Computed values

r²SCAN predicts that SrCaLa4In2N2 [I4/mmm] (remark: without LO-TO splitting) has a top zone-centre optical mode of 372 cm-1.
PBEsol gives Pt3HgO6 [Cmmm, No. 65] an enthalpy of formation of -0.6 eV atom⁻¹.
r²SCAN gives LiZrCu4 [F-43m, No. 216] (+1.5% shear strain between [110] and [001]) a minimum optical phonon frequency ω_min at the Γ point (imaginary modes negative) of 116.2 cm-1.
PBEsol predicts that NbRh2 [P6_3/mmc, No. 194] has a bulk modulus K of 258 GPa.
r²SCAN predicts that BaAuSn [P6_3/mmc, No. 194] (+0.75% biaxial strain in the (11-20) plane) (remark: without LO-TO splitting) has a top zone-centre optical mode of 150 cm-1.
LDA gives K3Mg2BiO6 [C2/m] (remark: doubtful: it includes the strain energy of another functional's geometry) an enthalpy of formation of -1.9 eV atom⁻¹.
MACE-MPA-0 (machine-learned potential) predicts that MoSi4C5 [P3m1, No. 156] has a minimum optical phonon frequency ω_min at the Γ point (imaginary modes negative) of 86.41 cm-1.
r²SCAN gives CdAs2O6 [P-31m, No. 162] a G_VRH of 70.52 GPa, a polycrystalline Young's modulus (Hill) of 183.5 GPa, a c11 of 352.7 GPa, a c12 of 150.7 GPa and a c13 of 78.50 GPa.
rVV10 predicts that HfTeSe [C2/m, No. 12] (-0.75% biaxial strain in the (100) plane) (remark: without LO-TO splitting) has a top zone-centre optical mode of 196 cm-1.
MS-B86bl predicts that CuAuSb4 [Fdd2, No. 43] has a volume of 24 Å³/atom.
HSEsol predicts that Cd3SnSeTe3 [P4/mmm, No. 123] has a calculated energy gap of 0.0 eV.
HSE06+D3(BJ) gives Mg2Al2Se3Te2 [P-3m1, No. 164] (remark: doubtful: it includes the strain energy of another functional's geometry) an enthalpy of formation of -1.0 eV atom⁻¹.
HSE06 gives Na2TaNbO6 [Imm2, No. 44] a calculated smallest direct gap of 3.599 eV.
mBEEF predicts that Sr2OPo [P4/nmm, No. 129] has an enthalpy of formation of -2.3 eV atom⁻¹.
SCAN predicts that Be5STe4 [R3m, No. 160] has a calculated energy gap of 2.0 eV.
PBEsol predicts that K3SbTe4 [I-43m] has a volume of 37 Å³/atom.